DFT results

(110) surface of molybdenum, initially bare, with 3.6 fluorine atoms added per square nanometer, recoil ejection of MoF from the surface, kick along the outward normal to the group MoF as a whole with ligands that it shared with its neighbours, which has 10 Mo-Mo and 2 F-Mo bonds to the surface and whose Mo lies 1.43 Å below the highest atom, 0.84 nm² cell at 0 K, one trajectory after a recoil of 9.093 eV; r2SCAN molecular dynamics; attractive force drawing MoF back to the surface after 147.11 fs 1.17 eV/Å; attractive force drawing MoF back to the surface after 194.71 fs 0.68 eV/Å; attractive force drawing MoF back to the surface after 260.09 fs 0.28 eV/Å